With PBE+U, we obtain for Ca3InCrO6 (R-3c) a maximum spin magnetic moment on a single atom of 2.890 μB.
With EAM (force field), we obtain for the W-Mo compound WMo2 (No. 69) ([001] axis strained uniaxially by +1%) an energy relative to the unstrained structure of 1.692 meV atom⁻¹ and a uniaxial stress (tension positive) of 3.443 GPa.
Calculations on the Fe-Ni compound FeNi7 (No. 65) ([001] axis strained uniaxially by +2.4%) with PET-OMat-S (machine-learned potential) yield a volume per atom of 11.0 A^3/atom.
With GGA-PBE, we obtain for Ga3SbAs2 (P3m1) a volume per atom of 26.0 A^3/atom.
Calculations on W2TaReS8 (tungsten tantalum rhenium sulfide) (No. 187) ([11-20] axis strained uniaxially by +1%) with r2SCAN+D3(BJ) yield a magnetic moment of 0.05 Bohr magnetons per atom.
With GGA-PBE, we obtain for beta-disodium disulfide ([0001] axis strained uniaxially by +1%) a lowest optical-branch frequency at the BZ center (negative for an imaginary mode) of 63.43 cm^-1.
Calculations on B2 AlPt with GGA-PBEsol yield a volumetric mass density of 12.87 g/cm³, a nearest-neighbor distance averaged over all atoms of 2.650 Å, a unit cell dimension a of 3.060 Å and a ⟨dNN⟩ (Pt site, 8-fold coordination) of 2.650 Å. In the lab, AlPt (P213) shows a density of 12.8 g/cm³ (X-ray).
With GGA-PBE, we obtain for Sn2Cd2S3Te (No. 47) a mean density of states in a window of roughly ±0.2 eV centred on EF of 0.202 states/eV per atom.
With revTPSS, we obtain for NbV2In (Ama2) a calculated energy gap of 0.00 eV.
With GFN1-xTB (tight binding), we obtain for Ga6AlN7 (gallium aluminum nitride) (No. 12) (-0.5% (100) biaxial strain) (remark: doubtful: it relaxed to a cell whose proportions differ from the given one's by over 8%) a volume per atom of 11.3 A^3/atom.
Calculations on the La-Sn compound La3Sn (No. 221) with LDA yield a mean density of states in a window of roughly ±0.2 eV centred on EF of 1.300 states/eV per atom, a mean carrier speed at the Fermi energy of 3.409 10⁵ m/s, a G_Hill of 26.33 GPa, a Young's modulus (Voigt–Reuss–Hill average) of 67.38 GPa, a C11 of 75.25 GPa and a C12 of 38.80 GPa.
With GGA-PBEsol, we obtain for monoclinic zinc tungsten oxide ([100] axis strained uniaxially by +0.75%) a maximum first-shell bond length around zinc of 2.195 Å and a mean transverse strain ε_trans of -0.239 %.